| Formula | Space group | System | Method | Remark | Result |
|---|---|---|---|---|---|
| a-InGaZnO4 obtained at a quenching rate of 3 K ps⁻¹ | - | O atom (bonded to 1 In and 2 Ga; to 2 Ga and 1 Zn without the defect; 3.61 Å from the defect) at an O vacancy holding two H (charge +2; as one H on metal and a hydroxyl; the missing O was bonded to 1 In, 1 Ga and 2 Zn; nearest metals Ga at 1.9 Å, Zn at 2.1 Å, Zn at 2.5 Å, In at 2.6 Å and Ga at 3.5 Å) | HSE06 on r2SCAN geometries | such values missed their lab check; a learned potential made the glass; includes a lasting rearrangement of the glass | NQCC C_Q for ¹⁷O -1.00 MHz |
| Si-site-doped SiGe (F-43m) with 2.2×10²⁰ Sn atoms per cm³ (0.926% of that sublattice) | - | ordered alloy, periodically repeated neutral dopants, lattice constants fixed at the undoped r2SCAN values, no SOC | r2SCAN | not checked against measurements | VBM shift upon doping, with host-core alignment 0.009 eV; valence-band-edge spectral weight after doping 99 %; projection of the VBM state onto Sn 1.0 %; change in CBM energy due to doping, with the host atom cores as reference 0.001 eV; unfolded spectral weight of the conduction band minimum 100 %; fraction of the conduction band edge state on tin 0.6 % |
| the gas-phase dissociation SnBr2I⁻ → SnBr2⁻ + I | - | - | ωB97M-V//ωB97X-D3(BJ) | not checked against measurements | E_diss at 0 K 3.03 eV |
| amorphous phase of In-Ga-Zn-O with 1:3:6 cation stoichiometry | - | Zn atom (bonded to 4 O; 2.06 Å from the defect) at an O vacancy (charge +2; the missing O was bonded to 1 Ga and 3 Zn; nearest metals Zn at 2.1 Å, Ga at 2.3 Å, Zn at 2.5 Å, Zn at 2.6 Å and Zn at 3.1 Å) | r2SCAN | not checked against measurements; a learned potential made the glass; includes a lasting rearrangement of the glass; without the cell's charged background, about 0.2 eV higher per unit of positive charge; with the core hole its sign may differ | initial-state Zn 1s binding energy relative to the average for zinc in the defect-free film 0.14 eV; initial-state Zn 1s core-level shift (CLS) from the same atom's binding energy in the pristine structure -0.05 eV |
| gas-phase reaction HfCpCl3 + Si(NH2)4 → Hf(NH2)CpCl2 + SiCl(NH2)3 | - | second reactant: a molecular model of an amino group; surface modeled: silicon nitride | CCSD(T)//ωB97X-D3(BJ) | not checked against measurements; the pair has a much lower bound form, so the molecule may stay on the site instead | enthalpy change of the reaction at 298 K 43.9 kJ mol⁻¹ |
| a-HfO2 with an OH site density of 6.7 sites/nm² | - | reaction O-H* + HfCp(NMe2)3 → O-Hf(C5H5)(NMe2)2* + HNMe2 (HfCp(NMe2)3 = (cyclopentadienyl)tris(dimethylamido)hafnium) at a full inhibitor layer of isopropanol (bound by iPrOH + OH* → C3H7O* + H2O; 5.0 per nm²), less one molecule per cell,, supercell area 1.19 nm², p_gas = 10 Pa | transition-state theory on rev-vdW-DF2//r2SCAN+rVV10 | not checked against measurements; from a constrained structure, not a true saddle; one patch of a glass that a learned potential made; with estimated vibrations | log10[k(250 °C)/s⁻¹] for the adsorbed precursor state reacting -34.0 |
| gas-phase dissociative ionization e⁻ + TaCl5(thf) → TaCl5 + THF⁺ + 2 e⁻ | - | thf: tetrahydrofuran | B2GP-PLYP-D3(BJ)//ωB97X-D3(BJ) | not checked against measurements | thermochemical threshold at 0 K 10.56 eV |
| alpha-Al2O3 | R-3c | C on O's site next to interstitial H, charge 0, spin 1/2, about C1 symmetry, nucleus: Al with 5 O at 1.84 to 2.03 Å, 1 C at 1.97 Å and 1 H at 2.11 Å, 1.97 Å from the atom with the most spin | HSE06 | the isotropic part lacks core polarization | ²⁷Al principal hyperfine constant Aii (smallest in magnitude) 36.7 MHz; principal ²⁷Al hyperfine coupling of second-largest magnitude 37.4 MHz; ²⁷Al principal hyperfine constant Aii (largest in magnitude) 59.0 MHz |
| rutile-type TiO2 with 1 substitutional Er on the Ti sublattice and 1 interstitial H per 8-formula-unit cell | - | stress-free P1 cell, most stable atomic arrangement found, axes from the ideal rutile unit cell (a ≤ b) | LDA | not checked against measurements | length of lattice vector a 4.550 angstrom; lattice constant b 4.708 angstrom; length of lattice vector c 2.989 angstrom; V_cell/Z 31.98 Å^3; largest departure of a unit-cell angle from 90° 2.4 degrees |
| TiCp(NMe2)3 adsorbed on bare Cu(111) | - | 0.67 intact molecules per nm² | vdW-DF2 | the same calculation in r2SCAN+rVV10 missed its lab check | adsorption energy, negative when adsorption is favourable -0.71 eV |
| bare (100) face of MgO | - | C atom (in C5H7O2; bonded to O and 2 C; one of 2 alike) of reacted acetylacetone (enol) (split into C5H7O2 (on Mg) and H (on O)), coverage = 0.71/nm2 | r2SCAN ΔSCF on r2SCAN+rVV10 geometries | other products may be lower; less sure, as electrons probably drifted into a level that the hole pulls down | C 1s core-electron binding energy (CEBE) from the adsorbate-free substrate's vacuum level on a scale anchored to one measured line 291.15 eV |
| C3H8NO2⁺ = C3H7NO2 + H⁺ in aqueous solution | - | ligand, in any protonation state: L-alaninate | ωB97M-V/SMD//B3LYP-D4 with 12 explicit outer waters | the method's mean absolute error on like measurements is 1.1 log units | pKa (25 °C) 1.8; standard reaction free energy ΔG° at 25 °C 10.3 kJ mol⁻¹ |
| [CuF3(OH)]2− in water | - | square planar, doublet | ωB97M-V/SMD//B3LYP-D4 with no outer waters | - | Wiberg index W_Cu–F 0.20; WBO(Cu–OH) 0.29 |
| AlMe3 adsorbed on GaN(0001), with three F for every four top Ga atoms | - | 0.95 intact molecules per nm² | r2SCAN+rVV10 | the slab has an unscreened polarization field; at best metastable, as a reacted form is lower in r2SCAN+rVV10; a bond of the surface opens | deformation energy of the surface 2.46 eV; deformation energy of the adsorbate 4.05 eV; adsorbate-slab interaction energy, excluding deformation energies -10.03 eV; E_ads,nl (nonlocal dispersion part of the adsorption energy) -0.43 eV |
| gas-phase oxidative addition of HI to RhCl(PF3) to form RhHClI(PF3) | - | - | ωB97M-V//ωB97X-D3(BJ) | this method missed its lab check on transition metals' reaction enthalpies | enthalpy change of the reaction at 298 K -144.2 kJ mol⁻¹; ΔrG(100 °C, 1 bar) -87.4 kJ mol⁻¹; ΔrG(200 °C, 1 bar) -71.8 kJ mol⁻¹; ΔrG(300 °C, 1 bar) -56.2 kJ mol⁻¹; ΔrG(400 °C, 1 bar) -40.8 kJ mol⁻¹ |
| gaseous RuH(C2H5)(SiH3)Cp(CO) | - | - | ωB97X-D3(BJ) | - | magnitude of the dipole moment 3.40 D |
| amorphous phase of In-Ga-Zn-O with 2:2:1 cation stoichiometry | - | O atom (bonded to 1 In, 1 Ga and 1 Zn; 3.02 Å from the defect) at interstitial H (charge +1; as a hydroxyl; nearest metals Ga at 2.5 Å, In at 2.7 Å, Ga at 2.8 Å, Zn at 2.8 Å and In at 2.9 Å) | LAK on r2SCAN geometries | such values missed their lab check; a learned potential made the glass | NQCC C_Q for ¹⁷O 3.37 MHz |
| CuAl2 | I4/mcm, tetragonal | O_{i} center, in equilibrium with H2O and H2 at 1 bar each, compound phases excluded | RPBE on rescaled r2SCAN geometries | not checked against measurements; beyond the dilute limit, so only a formal value | log10 of the oxygen solubility (atoms per host atom) at 100 °C 12.0; log10 of the oxygen solubility (atoms per host atom) at 400 °C 5.5; log10 of the oxygen solubility (atoms per host atom) at 800 °C 2.7 |
| amorphous phase of In-Ga-Zn-O with 2:1:1 cation stoichiometry | - | In atom (neighbours O at 2.06, 2.08, 2.15 and 2.15 Å; nearest metal Ga at 2.97 Å; 2.15 Å from the defect) at an O vacancy (charge +1; the missing O was bonded to 1 In, 2 Ga and 1 Zn; nearest metals Ga at 1.8 Å, Ga at 1.9 Å, In at 2.2 Å, Zn at 2.2 Å and In at 3.7 Å) | r2SCAN | a learned potential made the glass; this form is never the stable one in HSE06 | s-orbital spin population in the atom's PAW sphere 0.023 electrons; atomic p spin population (PAW sphere) 0.019 electrons; d-orbital spin population in the atom's PAW sphere 0.009 electrons |
| bare Mo(110) slab | - | O atom (bonded to C, and to 2 Mo of the surface; one of 2 alike) of intact adsorbed tricarbonyl(1,3-cyclohexadiene)ruthenium, coverage = 0.89/nm2 | RPBE ΔSCF on r2SCAN+rVV10 geometries | its lab check passed, but had no case like this | oxygen 1s electron binding energy below the Fermi level after calibration against a single experimental peak 531.37 eV |
| reaction ScCp3(g) + 5/2 [AlI3]2(g) + 8 H2(g) → Al3Sc(s) + 2 AlCp(g) + CpH(g) + 15 HI(g) | - | - | rev-vdW-DF2 | this method missed its lab check, putting depositions too far uphill | reaction energy without zero-point or thermal corrections 18.94 eV; thermodynamic driving force as ΔG of reaction at 200 °C, each gas at 1 bar 13.51 eV; thermodynamic driving force as ΔG of reaction at 300 °C, each gas at 1 bar 12.50 eV; thermodynamic driving force as ΔG of reaction at 400 °C, each gas at 1 bar 11.51 eV |
| Mn-substituted polar orthorhombic Hf0.5Zr0.5O2 with Mn on 9.38% of cation sites and 4.69% of the O sites vacant to compensate it | - | σ = 0, Zr15Hf14Mn3O61 SQS (one configuration), monodomain, direction 1 = longest axis, direction 3 = +P defined from the fluorite structure | HSE06 | not checked against measurements | second-order elastic constant C11 311 GPa; second-order elastic constant C22 367 GPa; second-order elastic constant C33 368 GPa; second-order elastic constant C23 122 GPa; second-order elastic constant C13 100 GPa; second-order elastic constant C12 128 GPa |
| reaction cyclo[CH(SiI3)CHCHCHCH]* → cyclo[CH(SiI2)CHCHCHCH]* + I* on Si-terminated TiSi(210) (axes b < c < a) | - | - | r2SCAN+rVV10//rev-vdW-DF2 | not checked against measurements | reaction energy relative to isolated adsorbed species, without coadsorbate interactions -1.30 eV |
| amorphous ternary oxide containing gallium and zinc in a mole ratio of 2 to 1 | - | Zn atom (neighbours O at 1.92, 1.93, 1.95 and 2.23 Å; nearest metal Ga at 2.93 Å; 3.97 Å from the defect) at an O vacancy (charge +1; the missing O was bonded to 3 Ga; nearest metals Ga at 1.5 Å, Ga at 2.0 Å, Ga at 2.9 Å, Zn at 3.4 Å and Ga at 3.5 Å) | HSE06 on r2SCAN geometries | not checked against measurements; a learned potential made the glass; the isotropic part lacks core polarization; this form is never the stable one in HSE06 | isotropic value of the ⁶⁷Zn hyperfine A tensor 7.1 MHz; smallest-magnitude principal value of the ⁶⁷Zn hyperfine tensor 6.6 MHz; principal value of A(⁶⁷Zn) with the second-largest magnitude 7.0 MHz; ⁶⁷Zn hyperfine principal value (largest in magnitude) 7.9 MHz |